Computed values

A surface In atom (bonded to 5 O, and to Cl of the adsorbate; 1.3 Å below the adsorbate-free surface's top heavy atom) beside reacted HCl (split into Cl (on In) and H (on O)) on hydroxylated cubic bixbyite In$_2$O$_3$(111) (3.4 bridging OH/nm²) (coverage 0.56 per nm²) was studied in r2SCAN ΔSCF on r2SCAN+rVV10 geometries (remark: its lab check passed, but had no case like this; other products may be lower), where its ΔBE(In 3d5/2) vs. the substrate peak equals 0.56 eV, its In 3d5/2 core-level shift excluding final-state screening, relative to the same line of the substrate equals 0.45 eV and its screening component of the substrate-referenced indium 3d5/2 binding-energy shift equals 0.11 eV.